Task: estimate the r²SCAN result for the 155Gd Mössbauer spectrum of Gd2B3C2 (Cmmm).
Answer: Gd Mössbauer isomer shift with respect to a source in SmPd3 0.55 mm/s, quadrupole coupling eQV_zz at the Gd site 6.63 mm/s, EFG tensor eigenvalue V_zz for Gd 15.1 ×10²¹ V/m² and asymmetry parameter η of the Gd EFG tensor 0.51

Task: estimate the r²SCAN result for the Mössbauer signal from 155Gd nuclei in Tl3Gd (Pm-3m).
Answer: Gd Mössbauer isomer shift with respect to a source in SmPd3 0.61 mm/s and quadrupole coupling eQV_zz at the Gd site -0.12 mm/s

Task: estimate the r²SCAN result for the Mössbauer signal from 155Gd nuclei in Ta2Gd2O7Cl2 (C2/m).
Answer: Gd Mössbauer isomer shift with respect to a source in SmPd3 0.61 mm/s, quadrupole coupling eQV_zz at the Gd site 1.44 mm/s, EFG tensor eigenvalue V_zz for Gd 3.27 ×10²¹ V/m² and asymmetry parameter η of the Gd EFG tensor 0.40

Task: estimate the r²SCAN result for the Mössbauer signal from 155Gd nuclei in IrOsGd2P2O2 (P-4m2).
Answer: Gd Mössbauer isomer shift with respect to a source in SmPd3 0.54 mm/s, quadrupole coupling eQV_zz at the Gd site 4.81 mm/s, EFG tensor eigenvalue V_zz for Gd 10.9 ×10²¹ V/m² and asymmetry parameter η of the Gd EFG tensor 0.11

Task: estimate the r²SCAN result for the Mössbauer signal from 155Gd nuclei in CuGdOTe (P4/nmm).
Answer: Gd Mössbauer isomer shift with respect to a source in SmPd3 0.55 mm/s, quadrupole coupling eQV_zz at the Gd site 7.20 mm/s, EFG tensor eigenvalue V_zz for Gd 16.4 ×10²¹ V/m² and asymmetry parameter η of the Gd EFG tensor 0.00

Task: estimate the r²SCAN result for the 155Gd Mössbauer spectrum of GdVF6 (Fm-3m).
Answer: Gd Mössbauer isomer shift with respect to a source in SmPd3 0.61 mm/s, quadrupole coupling eQV_zz at the Gd site 0.16 mm/s, EFG tensor eigenvalue V_zz for Gd 0.36 ×10²¹ V/m² and asymmetry parameter η of the Gd EFG tensor 0.00

Q: What does r²SCAN give for the Mössbauer signal from 155Gd nuclei in WGdO4I (C2/m)?
A: The Gd Mössbauer isomer shift with respect to a source in SmPd3 is 0.61 mm/s, the quadrupole coupling eQV_zz at the Gd site is 3.37 mm/s, the EFG tensor eigenvalue V_zz for Gd is 7.66 ×10²¹ V/m² and the asymmetry parameter η of the Gd EFG tensor is 0.34.

Task: estimate the r²SCAN result for the Mössbauer signal from 155Gd nuclei in AuPd2Mg3YGd2 (Amm2).
Answer: Gd Mössbauer isomer shift with respect to a source in SmPd3 0.22 mm/s, quadrupole coupling eQV_zz at the Gd site 1.49 mm/s, EFG tensor eigenvalue V_zz for Gd 3.40 ×10²¹ V/m² and asymmetry parameter η of the Gd EFG tensor 0.77

Q: What does r2SCAN+rVV10 give for the Mössbauer signal from 155Gd nuclei in GdRaCl5 (C2/c)?
A: The Gd Mössbauer isomer shift with respect to a source in SmPd3 is 0.61 mm/s, the quadrupole coupling eQV_zz at the Gd site is 4.10 mm/s, the EFG tensor eigenvalue V_zz for Gd is 9.32 ×10²¹ V/m² and the asymmetry parameter η of the Gd EFG tensor is 0.98.

Q: What does r²SCAN give for the Mössbauer signal from 155Gd nuclei in GdCaLiSe3 (C2/m)?
A: The Gd Mössbauer isomer shift with respect to a source in SmPd3 is 0.51 mm/s, the quadrupole coupling eQV_zz at the Gd site is 0.26 mm/s, the EFG tensor eigenvalue V_zz for Gd is 0.59 ×10²¹ V/m² and the asymmetry parameter η of the Gd EFG tensor is 0.41.

Task: estimate the r2SCAN+rVV10 result for the Mössbauer signal from 155Gd nuclei in AgGdBaSeS2 (Cmcm).
Answer: Gd Mössbauer isomer shift with respect to a source in SmPd3 0.56 mm/s, quadrupole coupling eQV_zz at the Gd site 2.78 mm/s, EFG tensor eigenvalue V_zz for Gd 6.33 ×10²¹ V/m² and asymmetry parameter η of the Gd EFG tensor 0.47

Q: What does r²SCAN give for the Mössbauer signal from 155Gd nuclei in LuGdS3 (Cmcm)?
A: The Gd Mössbauer isomer shift with respect to a source in SmPd3 is 0.59 mm/s, the quadrupole coupling eQV_zz at the Gd site is -4.67 mm/s, the EFG tensor eigenvalue V_zz for Gd is -10.6 ×10²¹ V/m² and the asymmetry parameter η of the Gd EFG tensor is 0.93.

Q: What does r²SCAN give for the Mössbauer signal from 155Gd nuclei in GdBaLiS3 (Cmcm)?
A: The Gd Mössbauer isomer shift with respect to a source in SmPd3 is 0.50 mm/s, the quadrupole coupling eQV_zz at the Gd site is 1.75 mm/s, the EFG tensor eigenvalue V_zz for Gd is 3.97 ×10²¹ V/m² and the asymmetry parameter η of the Gd EFG tensor is 0.53.

Q: What does r2SCAN+rVV10 give for the Mössbauer signal from 155Gd nuclei in GdCsSe2 (R-3m)?
A: The Gd Mössbauer isomer shift with respect to a source in SmPd3 is 0.53 mm/s, the quadrupole coupling eQV_zz at the Gd site is 1.57 mm/s, the EFG tensor eigenvalue V_zz for Gd is 3.56 ×10²¹ V/m² and the asymmetry parameter η of the Gd EFG tensor is 0.01.

Task: estimate the r²SCAN result for the 155Gd Mössbauer spectrum of CeGdCu2O2Se2 (P4mm).
Answer: Gd Mössbauer isomer shift with respect to a source in SmPd3 0.55 mm/s, quadrupole coupling eQV_zz at the Gd site 6.85 mm/s, EFG tensor eigenvalue V_zz for Gd 15.6 ×10²¹ V/m² and asymmetry parameter η of the Gd EFG tensor 0.07

Q: What does r²SCAN give for the Mössbauer signal from 155Gd nuclei in AlMnGd3S7 (P63)?
A: The Gd Mössbauer isomer shift with respect to a source in SmPd3 is 0.58 mm/s, the quadrupole coupling eQV_zz at the Gd site is -4.91 mm/s, the EFG tensor eigenvalue V_zz for Gd is -11.2 ×10²¹ V/m² and the asymmetry parameter η of the Gd EFG tensor is 0.32.

Task: estimate the r²SCAN result for the Mössbauer signal from 155Gd nuclei in Pd2GdO4 (I41/a).
Answer: Gd Mössbauer isomer shift with respect to a source in SmPd3 0.52 mm/s, quadrupole coupling eQV_zz at the Gd site 2.06 mm/s, EFG tensor eigenvalue V_zz for Gd 4.69 ×10²¹ V/m² and asymmetry parameter η of the Gd EFG tensor 0.00

Task: estimate the r²SCAN result for the Mössbauer signal from 155Gd nuclei in InGdRb2O4 (P-3m1).
Answer: Gd Mössbauer isomer shift with respect to a source in SmPd3 0.47 mm/s, quadrupole coupling eQV_zz at the Gd site 6.11 mm/s, EFG tensor eigenvalue V_zz for Gd 13.9 ×10²¹ V/m² and asymmetry parameter η of the Gd EFG tensor 0.01

Task: estimate the r2SCAN+rVV10 result for the Mössbauer signal from 155Gd nuclei in GdRbTeS (R3m).
Answer: Gd Mössbauer isomer shift with respect to a source in SmPd3 0.53 mm/s, quadrupole coupling eQV_zz at the Gd site 1.83 mm/s, EFG tensor eigenvalue V_zz for Gd 4.15 ×10²¹ V/m² and asymmetry parameter η of the Gd EFG tensor 0.00

Task: estimate the r²SCAN result for the Mössbauer signal from 155Gd nuclei in Ga12PdGd4 (Im-3m).
Answer: Gd Mössbauer isomer shift with respect to a source in SmPd3 0.58 mm/s, quadrupole coupling eQV_zz at the Gd site 3.49 mm/s, EFG tensor eigenvalue V_zz for Gd 7.92 ×10²¹ V/m² and asymmetry parameter η of the Gd EFG tensor 0.00

Q: What does r²SCAN give for the 155Gd Mössbauer spectrum of GdRhSi3 (I4mm)?
A: The Gd Mössbauer isomer shift with respect to a source in SmPd3 is 0.64 mm/s, the quadrupole coupling eQV_zz at the Gd site is 1.79 mm/s, the EFG tensor eigenvalue V_zz for Gd is 4.06 ×10²¹ V/m² and the asymmetry parameter η of the Gd EFG tensor is 0.00.

Task: estimate the r²SCAN result for the Mössbauer signal from 155Gd nuclei in Gd2CaS2F4 (I4/mmm).
Answer: Gd Mössbauer isomer shift with respect to a source in SmPd3 0.61 mm/s, quadrupole coupling eQV_zz at the Gd site 1.72 mm/s, EFG tensor eigenvalue V_zz for Gd 3.90 ×10²¹ V/m² and asymmetry parameter η of the Gd EFG tensor 0.01

Q: What does r²SCAN give for the Mössbauer signal from 155Gd nuclei in ScCu2GdO2Se2 (P4mm)?
A: The Gd Mössbauer isomer shift with respect to a source in SmPd3 is 0.51 mm/s, the quadrupole coupling eQV_zz at the Gd site is 3.45 mm/s, the EFG tensor eigenvalue V_zz for Gd is 7.84 ×10²¹ V/m² and the asymmetry parameter η of the Gd EFG tensor is 0.00.

Q: What does r2SCAN+rVV10 give for the Mössbauer signal from 155Gd nuclei in Nb6GdCsCl18 (R3)?
A: The Gd Mössbauer isomer shift with respect to a source in SmPd3 is 0.54 mm/s, the quadrupole coupling eQV_zz at the Gd site is -0.82 mm/s, the EFG tensor eigenvalue V_zz for Gd is -1.86 ×10²¹ V/m² and the asymmetry parameter η of the Gd EFG tensor is 0.00.